Simulation summary

We ran ωB97M-V//r2SCAN+rVV10 on the reaction Zn* + 2 CH3OH(g) → Zn vacancy holding 2 H + Zn(OCH3)2(g) at a top Zn atom (originally bonded to 3 O) on bare (10-10) face of hexagonal wurtzite ZnO (lateral cell area of 1.34 nm²) (remark: r2SCAN+rVV10 missed its lab check on which materials etch) and found that its overall reaction energy per removed atom is 0.95 eV. We ran r2SCAN on t-phase ZrO2 (P42/nmc) with 6.25% Sc (cation-site basis) and 1.56% compensating O vacancies (O-site basis) (epitaxially strained to the (111) plane of the polar phase at -2% biaxial strain, in its own lowest-energy orientation, single Zr30Sc2O63 SQS) (remark: not checked against measurements) and found that its pseudocubic lattice parameter, shortest axis is 5.084 angstrom, its median of the three pseudocubic lattice parameters is 5.090 angstrom and its length of the longest pseudocubic cell edge is 5.215 angstrom. We ran PBE0-D3(BJ)//ωB97X-D3(BJ) on the gas-phase dissociative electron attachment e⁻ + SiF2(OEt) → SiF2 + OEt⁻ (remark: not checked against measurements) and found that its thermodynamic threshold (T = 0 K) is 1.36 eV. When the reaction GeH4(g) + Cl* → GeH3* + HCl(g) (exchange with a surface group; the two bonds swap partners) at a surface Si atom on chlorine-terminated Si(110) surface (1.25 nm² slab cell) is calculated with r2SCAN+rVV10 (remark: includes the strain of a crowded layer), the TS distance between the Ge and Si atoms that become bonded is 2.79 angstrom, the TS distance between the H and Cl atoms that become bonded is 1.50 angstrom, the d(Ge–H) at the TS (bond cleaved) is 1.96 angstrom, the d(Si–Cl) at the TS (bond cleaved) is 3.08 angstrom and the lower bound on the imaginary mode frequency at the first-order saddle point is 183 cm-1. We ran CCSD(T)//PBE0-D3(BJ) on the gas-phase reaction CoHF → Co + HF (remark: not checked against measurements) and found that its 298 K reaction enthalpy is 146.4 kJ/mol. We ran ωB97M-V//ωB97X-D3(BJ) on gaseous GeF4(py) (name: tetrafluoro(pyridine)germanium) and found that its carbon 2p content of the orbital containing the added electron in the relaxed negative ion is 76 %, its nitrogen 2p content of the orbital containing the added electron in the relaxed negative ion is 20 % and its excess-electron orbital RMS radius (optimised anion) is 2.0 angstrom. When an O atom (bonded to 3 Ga; 3.65 Å from the defect) at interstitial H (charge +1; as a hydroxyl; nearest metals Ga at 2.4 Å, Zn at 2.5 Å, Zn at 2.5 Å, Ga at 2.7 Å and Ga at 2.8 Å) in amorphous ternary oxide containing gallium and zinc in a mole ratio of 2 to 1 is calculated with HSE06 on r2SCAN geometries (remark: such values missed their lab check; a learned potential made the glass), the ¹⁷O quadrupolar coupling constant C_Q is 4.78 MHz. We ran PBEsol + Boltzmann transport on fcc iridium (111) surface beneath a thin melt-quenched layer of TiN (layer coverage 45 nm⁻², mean over 2 configurations, surface supercell area 102 Å²) (remark: the same calculation in r2SCAN missed its lab check; a learned potential made the layer; so thin a layer can crystallize, which makes the result depend on the cell) and found that its fraction of drift momentum lost in surface scattering, 1 - p (0 if specular) is 0.704 and its Δρ·d per surface, thick-film limit is 4.14 μΩ cm nm. When the reaction C4H11OSi* + H* → C4H12OSi at a full inhibitor layer of butylsilane (bound by SiH3(nBu) + H* → SiC4H11* + H2; 2.7 per nm²) on a-Al2O3 with a surface OH coverage of 7.2 per nm² (lateral cell area: 1.11 nm²) is calculated with transition-state theory on r2SCAN+rVV10 (remark: this method missed its lab check on layers' densities and losses; one patch of a glass that a learned potential made; the reference surface relaxed to a lower form; the slab has a lower form), the Arrhenius parameter Ea for the forward rate constant at 250 °C is 0.38 eV, the log10 A_fwd (pre-exponential in s⁻¹, T = 250 °C) is 13.0, the log10[k₊ (s⁻¹)] for the forward reaction at 250 °C is 9.3, the log10(k_rev/s⁻¹) at 250 °C is 12.3, the activation energy from the local Arrhenius slope for gaseous product desorption at 250 °C is 1.26 eV and the log10 of the frequency factor for desorption of the gaseous product in s⁻¹ at 250 °C is 18.7. We ran r2SCAN-D4//ωB97X-D3(BJ) on the gas-phase dissociative ionization e⁻ + Mo(EtCp)2H2 → Mo(EtCp)H2 + EtCp⁺ + 2 e⁻ (remark: not checked against measurements; a ground state's spin is unsure) and found that its thermodynamic threshold (T = 0 K) is 12.48 eV. When ring-C6 adsorbed on Al-terminated Al3Ta(110) (ring-C6: a ring of bare carbon atoms) is calculated with rev-vdW-DF2 (remark: this method missed its lab check), the formation energy referenced to gas-phase CH4 and H2 is 11.85 eV. When the aqueous conversion of [W(OH)3(H2O)3]⁺ (distorted octahedral, triplet) to [WO(OH)(H2O)4]⁺ (octahedral, singlet) (balanced by liquid water) is calculated with ωB97M-V/SMD//B3LYP-D4 with no outer waters (remark: not checked against measurements), the standard Gibbs free energy change at 25 °C is 25.6 kJ/mol. When an N dangling bond (backed by two Si) with added H near the interface of SiO2 on Si3N4 (within non-crystalline Si3N4, 5.1 Å from interface no. 1) is calculated with HISS (remark: one site in one model; shallow levels aren't counted; a lower structure may be missing), the stable charge state q for any EF in the a-Si3N4 gap is 0.00 e. When the etch step PF3(g) → F (on 2 Hf) + PF2 (on 1 Hf and 1 O) (PF3 breaking its P-F bond) on HfO2(001) (monoclinic phase, bare surface) (lateral cell area of 1.06 nm²) is calculated with transition-state theory on RPBE//r2SCAN+rVV10 (remark: not checked against measurements; the surface is metastable, as it has a lower form), the log10 of the rate per vacant site in s⁻¹ for barrier crossing from the gas phase, 1 Torr and 600 °C is -1.2. When the etch step *In + *PH + HF(g) + HF(g) → *In-F + *PH-H + HF(g) (HF splitting its H-F bond over In and PH, with a second HF as the proton's relay) on InP(100)-(2×2), ending in P dimers with one H each (lateral cell area of 1.39 nm²) is calculated with transition-state theory on rev-vdW-DF2//r2SCAN+rVV10 (remark: not checked against measurements), the log10 of the rate constant (s⁻¹) from the adsorbed state at 25 °C is 1.0, the log10 of the rate constant (s⁻¹) from the adsorbed state at 250 °C is 5.9 and the log10 of the rate constant (s⁻¹) from the adsorbed state at 600 °C is 8.5. When an O atom (bonded to 3 In and 1 Zn at 2.13 to 2.16 Å) in amorphous In-Zn oxide (In:Zn = 5:1) (defect-free, quenched sample 2) is calculated with LAK on r2SCAN geometries (remark: such values missed their lab check; a learned potential made the glass), the ¹⁷O quadrupolar coupling constant C_Q is 2.23 MHz.